Simulation summary

formula	system	method	remark	Gibbs free energy change on adsorption (harmonic) at 200 °C and 10 Pa [eV]	Gibbs free energy change on adsorption (harmonic) at 300 °C and 10 Pa [eV]	Gibbs free energy change on adsorption (harmonic) at 400 °C and 10 Pa [eV]
AlH2Cp adsorbed on Al-terminated D023-ZrAl3(110)	-	rev-vdW-DF2	this method missed its lab check on binding energies	-1.08	-0.80	-0.52
Rh(EtCp)(chd) adsorbed on Rh(100)	chd: 1,3-cyclohexadiene	optB88-vdW//rev-vdW-DF2	the same calculation in rev-vdW-DF2 missed its lab check on binding energies	-0.57	-0.30	-0.02
adsorbed SiCl3I on Co/Si-terminated CoSi2(110)	-	optB88-vdW//rev-vdW-DF2	the same calculation in rev-vdW-DF2 missed its lab check on binding energies	0.50	0.75	1.00
Al(CH3CH(CH2)CH3)2(EtCp) adsorbed on Al-terminated NiAl(100)	-	rev-vdW-DF2	this method missed its lab check on binding energies; a bond is so stretched that an adsorbate may be little more than its pieces; an adsorbate's ring lies on the surface, and has nearly left its metal; some starts fell apart, so it may be short-lived	-1.36	-1.01	-0.66
SiHI3 surface species on C54-TiSi2(131) with Si and Ti in the outermost layer (axis lengths a < b < c)	-	optB88-vdW//rev-vdW-DF2	the same calculation in rev-vdW-DF2 missed its lab check on binding energies; some starts fell apart, so it may be short-lived	-1.68	-1.42	-1.16
adsorbed CO2 on Si/Ti-terminated Ti5Si3(0001)	-	r2SCAN+rVV10//rev-vdW-DF2	the same calculation in rev-vdW-DF2 missed its lab check on binding energies; run without spin, with rev-vdW-DF2's change with spin added; the program warned about an electronic state	-1.28	-1.03	-0.79
CH3C(CH2)CH3 on the θ-CuAl2(101) surface terminated by Al and Cu	-	rev-vdW-DF2	this method missed its lab check on binding energies	0.68	0.91	1.13
adsorbed CHCOH on Al/Ru-terminated RuAl(110)	-	RPBE//rev-vdW-DF2	the same calculation in rev-vdW-DF2 missed its lab check on binding energies	-1.19	-0.91	-0.63
HCN adsorbed on Al-terminated Ni2Al3(10-11)	-	r2SCAN+rVV10//rev-vdW-DF2	the same calculation in rev-vdW-DF2 missed its lab check on binding energies	-1.40	-1.13	-0.87
cyclo[CH2CH2CH2CH2CH2] adsorbed on Al/Cu-terminated η2-CuAl(001) (axes b < c < a)	-	r2SCAN+rVV10//rev-vdW-DF2	the same calculation in rev-vdW-DF2 missed its lab check on binding energies	0.70	0.92	1.14
SiCl3N(C(CH3)(NCH(CH3)2))(CH(CH3)2) adsorbed on Ni/Si-terminated NiSi(010) (axes b < a < c)	-	r2SCAN+rVV10//rev-vdW-DF2	the same calculation in rev-vdW-DF2 missed its lab check on binding energies; a lower, chelated state may have been missed	-0.09	0.24	0.56